Computed values

Within Stillinger-Weber (force field), Cd3 Se2 Te1 (Imm2, no. 44) (remark: without LO-TO splitting) is found to have a highest Γ-point phonon frequency of 250 cm-1.

Within DFT (r2SCAN), AgCu2AsS4 (Pmn21) (remark: without LO-TO splitting) is found to have a highest Γ-point phonon frequency of 365 cm-1.

Within DFT-PBEsol, Ag1 Cu3 Ga2 (P3m1, no. 156) (remark: without LO-TO splitting) is found to have a highest Γ-point phonon frequency of 234 cm-1.

Within HSE12, Au1 In2 Pd1 (P4/mmm, no. 123) (at 10 GPa) (remark: without LO-TO splitting) is found to have a highest Γ-point phonon frequency of 175 cm-1.

Within PET-OMat-S (machine-learned potential), Ca2Pd2CoNiP4 (C222) (remark: without LO-TO splitting) is found to have a highest Γ-point phonon frequency of 385 cm-1.

Al1 As1 In2 P2 (P3m1, no. 156) was studied in DFT (r2SCAN) (remark: without LO-TO splitting), where its highest Γ-point phonon frequency equals 428 cm-1.

Mo2 Si4 Ta1 Ti1 (Pmm2, no. 25) was studied in DFT-PBEsol (remark: without LO-TO splitting), where its highest Γ-point phonon frequency equals 423 cm-1.

ordered Hf0.5Zr1.5Au (P4mm, no. 99) was studied in DFT-PBEsol (remark: without LO-TO splitting), where its highest Γ-point phonon frequency equals 208 cm-1.

Pd2AgAs (Fm-3m) was studied in hybrid DFT (HSE06) (remark: without LO-TO splitting), where its highest Γ-point phonon frequency equals 173 cm-1.

magnesium peroxide (Pa-3, no. 205) was studied in DFT-PBEsol (remark: without LO-TO splitting), where its highest Γ-point phonon frequency equals 904 cm-1.

Al5 Co1 (Pmmm, no. 47) was studied in hybrid DFT (HSE06) (remark: without LO-TO splitting), where its highest Γ-point phonon frequency equals 438 cm-1.

Within DFT (r2SCAN), CsK4Cl5 (Immm) (remark: without LO-TO splitting) is found to have a highest Γ-point phonon frequency of 180 cm-1.

Within MACE-MPA-0 (machine-learned potential), A15 vanadium-gallium (Pm-3n, no. 223) (remark: without LO-TO splitting) is found to have a highest Γ-point phonon frequency of 127 cm-1.

O4 Sb1 Sc1 (Cmmm, no. 65) was studied in DFT-PBEsol (remark: without LO-TO splitting), where its highest Γ-point phonon frequency equals 755 cm-1.

Al1 Au2 Ti1 (Fm-3m, no. 225) was studied in EAM (force field) (remark: without LO-TO splitting), where its highest Γ-point phonon frequency equals 203 cm-1.

Within DFT (r2SCAN), Au1 Mg1 Se4 Zn2 (I-42m, no. 121) (+1.2% biaxial strain in the (001) plane) (remark: without LO-TO splitting) is found to have a highest Γ-point phonon frequency of 284 cm-1.